Crystal & Symmetry & Case & Method & Remark & Result \\
\hline
C15b MgCu$_{4}$Sn & - & +1% biaxial strain parallel to (001) & PET-OMAD-S (machine-learned potential) & - & strain energy 1.355 meV atom⁻¹; average of the two in-plane principal stresses (tension taken as positive) 1.531 GPa \\
Bi2O2BrI & P4mm & - & PBEsol+D3(BJ) & doubtful: it relaxed to a cell whose proportions differ from the given one's by over 8% & B$_{0}$ 56 GPa \\
ZrNiGe & Pnma & - & DFT-r2SCAN & - & density of states within about 0.4 eV of the Fermi energy 0.433 states/eV per atom \\
Hf$_{2}$ZrN & Cmmm & - & LDA (VWN) & - & density of states within about 0.2 eV of the Fermi energy 0.458 states/eV per atom; average Fermi velocity 3.820 10⁵ m/s \\
GaAlNAs & Pmn21 & - & DFT-PBEsol & - & density of states within about 0.4 eV of the Fermi energy 0.078 states/eV per atom; G$_{Hill}$ 59.18 GPa; VRH-averaged elastic modulus E 150.2 GPa; ν$_{H}$ 0.269; empirically estimated Vickers hardness 8.937 GPa; longitudinal sound velocity v$_{l}$ (polycrystalline) 6.131 km/s \\
SrCaBr$_{2}$ & R-3m & - & optB86b-vdW & - & atomic volume 38.4 Å³/atom \\
HgGa$_{4}$As$_{4}$S & R3m & - & r2SCAN+D3(BJ) & - & atomic volume 22.9 Å³/atom \\
LaCuTe & P-6m2 & - & PET-OMat-S (machine-learned potential) & without LO-TO splitting & maximum zone-center phonon frequency (no LO-TO splitting) 182 1/cm \\
Mg4HfSnO8 & F-43m & - & revTPSS & - & formation enthalpy -2.67 eV per atom \\
Rb2CsKAg4S4 & C2/m & +2% biaxial strain in the (100) plane, other dimensions held & DFT-PBEsol & - & lowest zone-center optical phonon frequency (negative if imaginary) 43.71 1/cm \\
Sc$_{3}$SbS$_{3}$ & Cm & - & DFT-PBEsol & - & computed band-gap energy 0.85 eV \\
PbZnSe$_{2}$ & R3m & - & rVV10 & - & hole effective mass (harmonic mean over directions) 0.795 m₀; G$_{Hill}$ 14.15 GPa; VRH-averaged elastic modulus E 37.92 GPa; C11 63.65 GPa; C12 30.43 GPa \\